First-principles data

A substitutional palladium impurity (Pd_Si) in Si (silicon) (charge -1, spin 1/2, about C1 symmetry, nucleus: Si with 3 Si at 2.34 to 2.38 Å and 1 Pd at 2.36 Å, 2.36 Å from the atom with the most spin) was studied in PBEsol on HSE06 geometries (remark: not the lowest state that a search found; the ground state is unsure; rough, as it's sensitive to the k-mesh; the isotropic part lacks core polarization), where its ²⁹Si Fermi contact term equals -59.5 MHz and its b(²⁹Si) (A∥ = a + 2b) equals -11.8 MHz.
Ti on Si's site next to a vacancy of Si in 4H-SiC (P63mc) (4H polytype, charge -3, spin 1/2, on the hexagonal site of Si and the quasi-cubic site of Si, about C1 symmetry, nucleus: Si with 4 C at 1.83 to 1.91 Å, 1.83 Å from the atom with the most spin, the higher in isotropic coupling's size of 2 such) was studied in DD-PBE0 on HSE06 geometries (remark: the isotropic part lacks core polarization), where its ²⁹Si Fermi contact term equals 29.9 MHz and its b(²⁹Si) (A∥ = a + 2b) equals 0.77 MHz.
Within HSE06, P on Si's site next to P on Si's site in β-Si3N4 (P63/m) (charge +1, spin 1/2, about C1 symmetry, nucleus: Si with 4 N at 1.72 to 1.75 Å, 5.99 Å from the atom with the most spin) (remark: this charge is never the stable one; the isotropic part lacks core polarization) is found to have a ²⁹Si Fermi contact term of -22.9 MHz and a b(²⁹Si) (A∥ = a + 2b) of -1.42 MHz.
Within PBEsol on HSE06 geometries, a boron-on-silicon substitution (B_Si) in low quartz (silica) (charge 0, spin 1/2, about C1 symmetry, nucleus: Si with 4 O at 1.60 to 1.66 Å, 1.66 Å from the atom with the most spin) (remark: the isotropic part lacks core polarization) is found to have a ²⁹Si Fermi contact term of 38.5 MHz and a b(²⁹Si) (A∥ = a + 2b) of -0.87 MHz.